First-principles data

| Formula | Symmetry | Functional | Result |
|---|---|---|---|
| KPuO2(NO3)3 | C2/c | r2SCAN meta-GGA | distance to the next valence band of its spin 0.00 eV; distance to the valence top of the other spin 0.30 eV |
| CsBeCrS3 | Cmcm | r2SCAN meta-GGA | distance to the next valence band of its spin 0.01 eV |
| Rb2MnSnI6 | R-3 | r2SCAN+U+rVV10 | distance to the next valence band of its spin 0.17 eV |
| Rb2NaUSe4 | P2/m | r2SCAN+rVV10 | distance to the next valence band of its spin 0.05 eV |
| NiMnV2O7 | C2 | r2SCAN+U | distance to the next valence band of its spin 0.56 eV |
| TiNbO4 | C2/m | r2SCAN+U | distance to the next valence band of its spin 0.12 eV |
| LaFePoO6 | P-31c | r2SCAN+U | distance to the next valence band of its spin 0.00 eV |
| CsMnSeBr6 | P1 | r2SCAN+U+rVV10 | distance to the next valence band of its spin 0.10 eV |
| Li2Sc2USe6 | C2/m | r2SCAN meta-GGA | distance to the next valence band of its spin 0.00 eV |
| Ba2ZrWO6 | I4/mmm | r2SCAN+U | distance to the next valence band of its spin 0.01 eV |
| Cu3TiO4 | P2_1/c | r2SCAN+U | distance to the next valence band of its spin 0.00 eV |
| Na2ScMoO4 | P2/m | r2SCAN+U | distance to the next valence band of its spin 0.04 eV |